Calculated properties

formula  symmetry  system  method  formation energy [eV/atom]  experimental value
Ti2Ca3O7  I4/mmm, No. 139  -  r2SCAN+rVV10  -3.43  Ti2Ca3O7 (Cmc21): formation enthalpy = -3950.5 kJ/mol (298 K)
CuGdSrSe3  Pnma, No. 62  -  r2SCAN+rVV10  -1.79  -
cubic In5AgS8  -  -  r2SCAN+rVV10  -0.73  -
Hg2Tl7  P-3m1  -  r2SCAN+rVV10  0.00  -
Y8Si11N  Imm2  no spin  r2SCAN  -0.70  -
In4Se3S2  C2/m, No. 12  -  r2SCAN+rVV10  -0.61  -
Sc2TeS2  Immm  -  r2SCAN+rVV10  -1.93  -
Mg2Cs3Cl7  I4/mmm, No. 139  -  r2SCAN+rVV10  -2.35  -
AuLaSb2  P4/nmm, No. 129  -  PBEsol  -0.81  -
Mg(ClO4)2·2H2O  C2/m, No. 12  -  r2SCAN+rVV10  -0.79  formation enthalpy = -1216.3 kJ/mol for Mg(ClO4)2(H2O)2, or -0.74154 eV/atom
CsCl-type InRh  -  -  r2SCAN  -0.52  -
stishovite (SiO2)  -  -  r2SCAN  -2.88  formation enthalpy = -874.4 kJ/mol (stishovite, 298 K)
perovskite ScPrO3  -  -  r2SCAN  -3.79  -
BiSr3P  P21/c, No. 14  -  r2SCAN+rVV10  -1.16  -
MnSr3N3  P63/m, No. 176  -  r2SCAN  -0.88  -
CuRbSe4  P212121, No. 19  -  r2SCAN  -0.49  -
La5Si3  C2/m, No. 12  -  r2SCAN  -0.66  -
Nb3InO9  P21/m, No. 11  -  r2SCAN  -2.65  -
VMn2Si  Fm-3m, No. 225  -  r2SCAN  -0.40  -
In3AsTe3  Cm, No. 8  -  r2SCAN+rVV10  -0.39  -
Sn11CaBa4O16  Pm, No. 6  -  r2SCANh  -1.92  -
Pb2Rh3La  P6/mmm, No. 191  -  r2SCAN  -0.37  -
PbGe3Te4  Pm-3m, No. 221  -  r2SCAN+rVV10  -0.07  -
SrAg9Ga2  I41/amd  -  r2SCAN  -0.11  -
BaIrGa3  Imma  -  r2SCAN+rVV10  -0.59  -
Al2ZnV  P4/mmm, No. 123  -  r2SCAN  -0.22  -
Bi8Ni3Gd4  P-42m, No. 111  -  r2SCAN  -0.55  -
Ti  P6/mmm, No. 191  -  r2SCAN  0.00  -
Y7Cu3Te12  P1  -  r2SCAN+rVV10  -1.34  -
MnCo15Ba16O48  P-1, No. 2  -  r2SCAN+U  -1.99  -
SnTe2  P-3m1  -  vdW-DF3-opt2  -0.13  -
Sc5Co2  C2/c  -  r2SCAN  -0.13  -